LaBiO4 [C2/c] by r2SCAN -> rms displacement at 298 K (O, a) 0.088 Å, rms displacement at 298 K (O, b) 0.087 Å, rms displacement at 298 K (O, c) 0.091 Å
KLiTiSe3 [C2/c] by r²SCAN+rVV10 -> rms displacement at 298 K (K, a) 0.169 Å, rms displacement at 298 K (K, b) 0.167 Å, rms displacement at 298 K (K, c) 0.154 Å, rms displacement at 298 K (Li, a) 0.202 Å, rms displacement at 298 K (Li, b) 0.146 Å, rms displacement at 298 K (Li, c) 0.206 Å
monazite-type LaAsO4 [P21/c] by r2SCAN -> rms displacement at 298 K (O, a) 0.096 Å, rms displacement at 298 K (O, b) 0.105 Å, rms displacement at 298 K (O, c) 0.098 Å
La2O(CN2)2 [C2/c] by r2SCAN -> rms displacement at 298 K (La, a) 0.074 Å, rms displacement at 298 K (La, b) 0.080 Å, rms displacement at 298 K (La, c) 0.078 Å, rms displacement at 298 K (C, a) 0.087 Å, rms displacement at 298 K (C, b) 0.091 Å, rms displacement at 298 K (C, c) 0.091 Å